Calculated properties

crystal	space group	system	theory	remark	result
amorphous Si3N4 surface with 4.3 NH2 nm⁻² and 4.3 NH nm⁻²	-	reaction MoO2Br2 → MoO2Br2* (in which the surface's Si-N bond parts), 1.16 nm² surface unit cell, gas-phase pressure of 10 Pa	transition-state theory on optB88-vdW//r2SCAN+rVV10	r2SCAN+rVV10 missed its lab check on sticking probabilities; its edge-sharing tetrahedra may be unusually reactive; one patch of a glass that a learned potential made; the slab has a lower form; with estimated vibrations	log10(k/s⁻¹) from the adsorbed state at 250 °C 2.4
gas-phase dissociative electron attachment e⁻ + Zr(NEt2)4 → Zr(NEt2)3 + NEt2⁻	-	-	PBE0-D3(BJ)//ωB97X-D3(BJ)	not checked against measurements	thermochemical threshold at 0 K 3.06 eV
tantalum monoboride (TaB)	Cmcm	-	HSE06 hybrid DFT	not checked against measurements	Sharvin conductance per unit area through the (111) plane 0.491 ×10¹⁵ S/m²; average Sharvin conductance per unit area over all plane orientations 0.510 ×10¹⁵ S/m²
OSG (SiCOH) with one methyl group per Si atom (modeled as Si22C22O33H66)	-	one H2 molecule, most stable site in a single supercell, center 2.7 Å from the nearest unperturbed host atom, shortest guest–host distance d(H–H) = 2.54 Å	PBE0-D3(BJ) on r2SCAN+rVV10 geometries	not checked against measurements; the glass is a bond-switching model	energy of solution from the gas phase (negative if energetically favourable) -0.12 eV
ruthenium aluminide (RuAl)	Pm-3m	free-standing (111) nanofilm (thickness 0.78 nm), 9 atomic layers, Al-terminated on both sides, ordered Cl adlayer of 6.5 atoms/nm² on the top surface, T = 300 K, transport along [10-1], projected onto atomic spheres	r2SCAN meta-GGA	-	fraction of the ballistic conductance carried by the adsorbed Cl atoms 2.5 %; fraction of the ballistic conductance carried by layer 1 from the top (Al) 2.2 %; fraction of the ballistic conductance carried by layer 2 from the top (Ru) 31.2 %; fraction of the ballistic conductance carried by layer 3 from the top (Al) 1.3 %; fraction of the ballistic conductance carried by layer 4 from the top (Ru) 14.1 %; fraction of the ballistic conductance carried by layer 5 from the top (Al) 0.6 %
hydroxylated α-cristobalite SiO2(101) with 4.9 single silanols per nm²	-	reaction O-Hf(NEtMe)(OH)2* + H2O → O-Hf(OH)3* + HNEtMe (co-reactant's ligand exchange; following O-H* + Hf(NEtMe)4 → O-Hf(NEtMe)3* + HNEtMe and then O-Hf(NEtMe)3* + H2O → O-Hf(NEtMe)2(OH)* + HNEtMe and then O-Hf(NEtMe)2(OH)* + H2O → O-Hf(NEtMe)(OH)2* + HNEtMe; the grafted Hf is bonded to one O and one OH of the surface), 1.63 nm² simulation cell	r2SCAN+rVV10	-	Hf-O bond length of the newly formed bond in the product 1.91 angstrom
the gas-phase dissociation Nb(NtBu)(OH)2⁻ → Nb(OH)2⁻ + NtBu	-	-	ωB97M-V//ωB97X-D3(BJ)	not checked against measurements	dissociation energy at 0 K 5.35 eV
amorphous In-Ga oxide (In:Ga = 3:1)	-	O atom (bonded to 3 In; to 4 In without the defect; 3.06 Å from the defect) at an O vacancy holding one H (charge -1; as H on metal; the missing O was bonded to 2 In and 1 Ga; nearest metals In at 2.0 Å, In at 2.0 Å, In at 3.4 Å, In at 3.4 Å and In at 3.5 Å)	r2SCAN meta-GGA	not checked against measurements; a learned potential made the glass; metals trap two of the electrons, and in HSE06 such forms are almost never as stable as charge +1; without the cell's charged background, about 0.2 eV higher per unit of positive charge; with the core hole its sign may differ	initial-state chemical shift of the O 1s binding energy from its mean in the defect-free film -0.49 eV; initial-state oxygen 1s core-electron binding energy minus that of the same atom without the defect -0.34 eV
adatom of Au on free-standing monolayer MoS2 (2H) under 2% biaxial compression	-	-	rev-vdW-DF2	not checked against measurements	binding energy of the free neutral atom to the sheet (positive if bound) 0.89 eV
(W_MoV_Te) pair in suspended monolayer 2H-MoTe2	-	-	r2SCAN+rVV10	-	lowest-energy charge state for a mid-gap Fermi level 0.00 e
gaseous IrMeCl	-	name: chloro(methyl)iridium	PBE0-D3(BJ)//ωB97X-D3(BJ)	not checked against measurements; a ground state's spin is unsure; not a one-electron transition, so may not be a spectrum's first strong band	vertical IP 8.66 eV
W(C6H6)2 on the (110) surface of tungsten	-	-	detailed balance with unit sticking on rev-vdW-DF2	this method missed its lab check on binding energies	base-10 logarithm of the desorption rate constant in s⁻¹ at 200 °C -4.7; base-10 logarithm of the desorption rate constant in s⁻¹ at 300 °C -1.1; base-10 logarithm of the desorption rate constant in s⁻¹ at 400 °C 1.4